## IrSnSe4 (space group C2/m)
HSE06+D3(BJ) results
calculated band gap: 0.00 eV

## ScZrNi2(110) slab (space group Fm-3m), slab thickness = 11.1 Å
DFT-r2SCAN results
calculated band gap: 0.00 eV

## La3PdZn (space group C2/m), (110) surface, 10.4 Å film
DFT-HSE06 results
calculated band gap: 0.00 eV

## Ti2MoC2N (space group Imm2)
DFT-HSE06 results
calculated band gap: 0.00 eV